Task: estimate the r2SCAN+rVV10 result for monoclinic Ce1 Na3 Se6 Sn2 [C2/m, no. 12].
Answer: energy of formation -1.16 eV/atom

Q: What does DFT-r2SCAN give for monoclinic Ag5 Ba5 Zn2 [C2/m, no. 12]?
A: The energy of formation is -0.22 eV/atom.

Q: What does r2SCAN+U+rVV10 give for triclinic H2 I5 Mn1 [P1, no. 1]?
A: The energy of formation is -0.21 eV/atom.

Q: What does DFT-r2SCAN give for orthorhombic Al4 Au2 Ba1 [Pnma, no. 62]?
A: The energy of formation is -0.55 eV/atom.

Task: estimate the DFT-r2SCAN result for cubic Mn2 Ta1 Ti1 [Fm3̄m, no. 225].
Answer: energy of formation -0.13 eV/atom

Q: What does DFT-r2SCAN give for orthorhombic Pt2 Sc3 Y1 [Pmc2₁, no. 26]?
A: The energy of formation is -1.04 eV/atom.

Q: What does DFT-r2SCAN give for orthorhombic Ag1 Pd6 Zn2 [Fmmm, no. 69]?
A: The energy of formation is -0.30 eV/atom.

Task: estimate the DFT-r2SCAN result for orthorhombic Fe1 Sc8 Sn2 [Immm, no. 71].
Answer: energy of formation -0.33 eV/atom

Task: estimate the DFT-r2SCAN result for orthorhombic Ir3 La4 Ni1 [Pmm2, no. 25].
Answer: energy of formation -0.66 eV/atom

Q: What does DFT-r2SCAN give for orthorhombic In1 K1 Mo2 O8 [Pnma, no. 62]?
A: The energy of formation is -2.14 eV/atom.

Task: estimate the DFT-r2SCAN result for tetragonal Ge2 Ni2 Sr1 [I4/mmm, no. 139].
Answer: energy of formation -0.52 eV/atom

Q: What does r2SCAN+rVV10 give for monoclinic Cu1 Sb1 Te3 Tl1 [P2₁/m, no. 11]?
A: The energy of formation is -0.16 eV/atom.